* cubic Al in Fm$\bar{3}$m, No. 225, vacancy-mediated migration of Ag, substituting for Al, as a complex with a vacant Al site: r2SCAN local magnetic moment on Ag in the transition state 0 Bohr magnetons, relaxation volume ΔV$_{rel}$ at the transition state 1.1 Å^3, d$_{min}$(Ag-Al) at the TS 2.57 Å
* hexagonal AlTa$_2$C in P6$_3$/mmc, No. 194, vacancy-mediated migration of Ag, substituting for Al, as a complex with a vacant Al site: r2SCAN local magnetic moment on Ag in the transition state 0 Bohr magnetons, relaxation volume ΔV$_{rel}$ at the transition state 4.8 Å^3, d$_{min}$(Ag-Ta) at the TS 2.86 Å, d$_{min}$(Ag-Al) at the TS 2.96 Å